* amorphous GeSe2, one NH3 molecule, at one cell's bottleneck, in a ring of 10 Ge and 10 Se atoms, centred 2.37 Å from the nearest atom of the undisturbed glass, closest contact N to Se 2.65 Å: r2SCAN on r2SCAN+rVV10 geometries (remark: not checked against measurements; a learned potential made the glass; the top is approximate, as no saddle converged) overall permeation barrier along the optimal minimum-energy path (MEP) through the glass, referenced to the isolated gas species 0.23 eV, bottleneck energy of the easiest diffusion path through the glass, relative to the most stable site 0.53 eV
* amorphous phase of MgAl2O4, one H2O molecule, at the limiting aperture of a single model cell, centered 1.65 Å from the closest atom of the undeformed glass, with a nearest contact of 1.27 Å from diffusant H to network O: PBE0-D3(BJ) on r2SCAN+rVV10 geometries (remark: not checked against measurements; a learned potential made the glass; bonds of the glass change; for the intact gas, which may also react with the glass; the gas reacts beyond the saddle) overall permeation barrier along the optimal minimum-energy path (MEP) through the glass, referenced to the isolated gas species 1.92 eV, bottleneck energy of the easiest diffusion path through the glass, relative to the most stable site 2.36 eV
* amorphous phase of GeS2, one Kr atom: r2SCAN on r2SCAN+rVV10 geometries (remark: not checked against measurements; a learned potential made the glass; in some cells what the saddle joins is unconfirmed, or the barrier is only a lower bound for its path) median permeation barrier over 5 cells (highest point on the lowest-barrier path through the glass, relative to the free gas) 0.95 eV, activation energy for diffusion, from the most stable site to the top of the easiest path through the glass (median of 5 cells) 1.02 eV
* amorphous phase of Nb2O5, one N2 molecule, at one cell's bottleneck, in a ring of 6 Nb and 6 O atoms, centred 1.72 Å from the nearest atom of the undisturbed glass, closest contact N to O 2.41 Å: r2SCAN on r2SCAN+rVV10 geometries (remark: not checked against measurements; a learned potential made the glass) overall permeation barrier along the optimal minimum-energy path (MEP) through the glass, referenced to the isolated gas species 2.11 eV, bottleneck energy of the easiest diffusion path through the glass, relative to the most stable site 1.84 eV
* amorphous phase of Al2SiO5, one Kr atom, at one cell's bottleneck, in a ring of 4 Al, 2 Si and 6 O atoms, centred 1.37 Å from the nearest atom of the undisturbed glass, closest contact Kr to Al 2.60 Å: rev-vdW-DF2 on r2SCAN+rVV10 geometries (remark: not checked against measurements; a learned potential made the glass; bonds of the glass change) overall permeation barrier along the optimal minimum-energy path (MEP) through the glass, referenced to the isolated gas species 4.43 eV, bottleneck energy of the easiest diffusion path through the glass, relative to the most stable site 3.95 eV
* amorphous phase of Y2Si2O7, one H2 molecule: PBE0-D3(BJ) on r2SCAN+rVV10 geometries (remark: not checked against measurements; a learned potential made the glass; in some cells a lower path may be missing) median permeation barrier over 5 cells (highest point on the lowest-barrier path through the glass, relative to the free gas) 1.24 eV, activation energy for diffusion, from the most stable site to the top of the easiest path through the glass (median of 5 cells) 1.35 eV
* amorphous phase of WO3, one N2 molecule: rev-vdW-DF2 on r2SCAN+rVV10 geometries (remark: not checked against measurements; a learned potential made the glass; its cells are open ones, with large voids; in some cells the gas only turns or shifts at the saddle, or a lower path may be missing, or the top is approximate, as no saddle converged, or what the saddle joins is unconfirmed, or the barrier is only a lower bound for its path) median permeation barrier over 3 cells (highest point on the lowest-barrier path through the glass, relative to the free gas) -0.13 eV
* amorphous SiOₓ with x = 1.5 (modelled as Si44O66), one HF molecule, at one cell's bottleneck, in a ring of 14 Si and 12 O atoms, centred 3.04 Å from the nearest atom of the undisturbed glass, closest contact H to O 2.68 Å: r2SCAN on r2SCAN+rVV10 geometries (remark: not checked against measurements; the glass is a bond-switching model; a lower path may be missing) overall permeation barrier along the optimal minimum-energy path (MEP) through the glass, referenced to the isolated gas species -0.18 eV, bottleneck energy of the easiest diffusion path through the glass, relative to the most stable site 0.25 eV
* amorphous Ta2O5, one Ne atom, at one cell's bottleneck, in a ring of 5 Ta and 5 O atoms, centred 1.72 Å from the nearest atom of the undisturbed glass, closest contact Ne to O 2.23 Å: rev-vdW-DF2 on r2SCAN+rVV10 geometries (remark: not checked against measurements; a learned potential made the glass; the top is approximate, as no saddle converged) overall permeation barrier along the optimal minimum-energy path (MEP) through the glass, referenced to the isolated gas species 1.58 eV, bottleneck energy of the easiest diffusion path through the glass, relative to the most stable site 1.58 eV
* borosilicate glass with four B to 15 Si (modelled as Si30B8O72), one N2 molecule: PBE0-D3(BJ) on r2SCAN+rVV10 geometries (remark: not checked against measurements; the glass is a bond-switching model) median permeation barrier over 5 cells (highest point on the lowest-barrier path through the glass, relative to the free gas) 0.83 eV, activation energy for diffusion, from the most stable site to the top of the easiest path through the glass (median of 5 cells) 1.13 eV
* Si46N32C26H28 model of a-SiCN:H at 21 at% H, one Xe atom, at one cell's bottleneck, in a ring of 10 Si, 6 C and 4 N atoms, centred 1.83 Å from the nearest atom of the undisturbed glass, closest contact Xe to H 2.49 Å: rev-vdW-DF2 on r2SCAN+rVV10 geometries (remark: not checked against measurements; the glass is a bond-switching model) overall permeation barrier along the optimal minimum-energy path (MEP) through the glass, referenced to the isolated gas species 1.63 eV
* amorphous GeSe, one N2 molecule, at one cell's bottleneck, in a ring of 10 Ge and 6 Se atoms, centred 2.32 Å from the nearest atom of the undisturbed glass, closest contact N to Se 2.79 Å: r2SCAN+rVV10 (remark: not checked against measurements; a learned potential made the glass) overall permeation barrier along the optimal minimum-energy path (MEP) through the glass, referenced to the isolated gas species 0.92 eV, bottleneck energy of the easiest diffusion path through the glass, relative to the most stable site 1.18 eV, ΔZPE (permeation barrier) 0.04 eV
* Si27C18O45H54 model of porous organosilicate glass (SiCOH) with two methyls for every three silicon atoms, one NO molecule, at the limiting aperture of a single model cell, centered 2.99 Å from the closest atom of the undeformed glass, with a nearest contact of 2.86 Å from diffusant N to network H: r2SCAN on r2SCAN+rVV10 geometries (remark: not checked against measurements; the glass is a bond-switching model; the search can miss sites where the gas takes an electron or reacts; a lower path may be missing; the top is approximate, as no saddle converged) overall permeation barrier along the optimal minimum-energy path (MEP) through the glass, referenced to the isolated gas species -0.04 eV, bottleneck energy of the easiest diffusion path through the glass, relative to the most stable site 0.06 eV